## orthorhombic benzene (C6H6)
r2SCAN+rVV10 results
electron density of states mass: 5.2 m_e
effective density of conduction states at 300 K: 3e+20 per cm³
distance to the next conduction band: 0.00 eV
hole mass: 2.9 m_e
hole density of states mass: 4.1 m_e
effective density of valence states at 300 K: 2.1e+20 per cm³

## CePd2Sn2 [P2_1/m]
r2SCAN results
calculated band gap with spin-orbit coupling: 0.00 eV